First-principles data

formula, space group, system, theory, remark, result
D022 Ni3Nb, -, under uniaxial strain of -1% in the [001] direction, PBEsol, without LO-TO splitting, ω_max(Γ) 248 cm^-1
PtSnTe4, Imma, -, PBEsol, -, ΔEf -0.21 eV atom⁻¹
MgIn2Se4, Fd-3m, -, optB86b-vdW, -, ΔEf -0.71 eV atom⁻¹
ZnCdMgO3, P3m1, -, PBEsol+D3, -, C33 214.7 GPa; C44 14.43 GPa; Poisson's ratio (Hill) 0.410; longitudinal acoustic velocity (polycrystalline average) 5.314 km/s; aggregate shear-wave velocity VS 2.074 km/s; Debye temperature from elastic constants 296.3 K